Simulation summary

| Compound | Case | Functional | Remark | Result |
|---|---|---|---|---|
| amorphous SiO$_{2}$ slab terminated with OH at an areal density of 4.1 nm⁻² | etch step (*O)3SiF + PF5(g) → (*O)2SiF2 + *OPF4 (PF5 breaking the Si-O back bond), 1.45 nm² slab cell, reaction at the Si with starting bonds of 1.58 Å to F and 1.60, 1.61 and 1.63 Å to O, of which the 1.60 Å one is cleaved | transition-state theory on r2SCAN+rVV10 | this method missed its lab check on barriers; one patch of a glass that a learned potential made; one site of one small amorphous model; the reference surface relaxed to a lower form; the surface is metastable, as it has a lower form | log10 of the rate of crossing the barrier in s⁻¹ (from the gas at 1 Torr, per free site, 25 °C) -13.9; log10 of the rate of crossing the barrier in s⁻¹ (from the gas at 1 Torr, per free site, 250 °C) -8.1; log10 of the rate of crossing the barrier in s⁻¹ (from the gas at 1 Torr, per free site, 600 °C) -4.8; log10 of the rate constant of crossing the barrier in s⁻¹ (from the adsorbed state, 25 °C) -9.9; log10 of the rate constant of crossing the barrier in s⁻¹ (from the adsorbed state, 250 °C) -1.2; log10 of the rate constant of crossing the barrier in s⁻¹ (from the adsorbed state, 600 °C) 3.4 |
| Ge(100)(2×1) with two H atoms per dimer (one on each Ge) | etch step (*Ge)2Ge(OH)2 + HF(g) → (*Ge)GeF(OH)2 + *GeH (HF breaking the Ge-Ge back bond; once the site has reacted with 1 H2O), cell area 1.28 nm² | transition-state theory on rev-vdW-DF2//r2SCAN+rVV10 | r2SCAN+rVV10 missed its lab check on barriers | log10 of the rate of crossing the barrier in s⁻¹ (from the gas at 1 Torr, per free site, 25 °C) -17.2; log10 of the rate of crossing the barrier in s⁻¹ (from the gas at 1 Torr, per free site, 250 °C) -8.6; log10 of the rate of crossing the barrier in s⁻¹ (from the gas at 1 Torr, per free site, 600 °C) -3.9; log10 of the rate constant of crossing the barrier in s⁻¹ (from the adsorbed state, 25 °C) -15.2; log10 of the rate constant of crossing the barrier in s⁻¹ (from the adsorbed state, 250 °C) -3.0; log10 of the rate constant of crossing the barrier in s⁻¹ (from the adsorbed state, 600 °C) 3.6 |
| clean Si(001)-2×1 | reaction NH3(g) → NH2* + H* (dissociative adsorption) at neighbouring atoms of two dimers in one row (bare Si and bare Si), 2.36 nm² cell | transition-state theory on HSE06-D3(BJ)//r2SCAN+rVV10 | r2SCAN+rVV10 missed its lab check on barriers; a state with two lone dangling bonds may have a lower, spin-polarized form | log10 of the rate of crossing the barrier in s⁻¹ (from the gas at 1 Torr, per free site, 1000 °C) 4.5; log10 of the rate constant of crossing the barrier in s⁻¹ (from the adsorbed state, 400 °C) 5.9; log10 of the rate constant of crossing the barrier in s⁻¹ (from the adsorbed state, 600 °C) 7.4; log10 of the rate constant of crossing the barrier in s⁻¹ (from the adsorbed state, 800 °C) 8.4; log10 of the rate constant of crossing the barrier in s⁻¹ (from the adsorbed state, 1000 °C) 9.0 |
| NH$_{2}$/NH-terminated β-Si$_{3}$N$_{4}$(10$\bar{1}$0) (4.5 NH$_{2}$/nm², 4.5 NH/nm²) | etch step (*N)Si(OH)3 + H2O(g) → *NH + Si(OH)4(g) (H2O breaking the last Si-N back bond; once the site has reacted with 2 H2O; the site also has a dative bond to *NH2), cell area 1.32 nm² | transition-state theory on rev-vdW-DF2//r2SCAN+rVV10 | r2SCAN+rVV10 missed its lab check on barriers; a barrierless path may exist; a higher saddle may lie on the way; a lower path may exist | log10 of the rate of crossing the barrier in s⁻¹ (from the gas at 1 Torr, per free site, 250 °C) -2.2; log10 of the rate of crossing the barrier in s⁻¹ (from the gas at 1 Torr, per free site, 600 °C) -0.4; log10 of the rate constant of crossing the barrier in s⁻¹ (from the adsorbed state, 25 °C) -5.9; log10 of the rate constant of crossing the barrier in s⁻¹ (from the adsorbed state, 250 °C) 1.9; log10 of the rate constant of crossing the barrier in s⁻¹ (from the adsorbed state, 600 °C) 6.0 |